* CoSi2 [Fm-3m], cleavage through a sheet of S on Si sites in the (111) plane, fluorite-type structure, 2.05 S per nm² (1 per 4 primitive surface cells), charge-neutral cell, cleaved between atomic planes 1.53 Å apart, Si-terminated on both sides: r²SCAN energy per unit area to pull the two half-crystals rigidly apart by 0.25 Å 0.376 J m⁻², energy per unit area to pull the two half-crystals rigidly apart by 0.4 Å 0.760 J m⁻², energy per unit area to pull the two half-crystals rigidly apart by 0.45 Å 0.893 J m⁻², energy per unit area to pull the two half-crystals rigidly apart by 0.65 Å 1.400 J m⁻², energy per unit area to pull the two half-crystals rigidly apart by 0.9 Å 1.929 J m⁻², energy per unit area to pull the two half-crystals rigidly apart by 1.4 Å 2.503 J m⁻²
* TaN [P-6m2], cleavage through a sheet of O on N sites in the (10-10) plane, WC-type, 1/4 O per primitive surface cell (2.95 per nm²), neutral, cleavage plane between layers spaced 1.70 Å, one side N-terminated, the other Ta-terminated: r²SCAN (remark: r2SCAN probably overstates the clean faces' magnetism) energy per unit area to pull the two half-crystals rigidly apart by 2.2 Å 5.446 J m⁻², unrelaxed cleavage energy at full separation 5.548 J m⁻²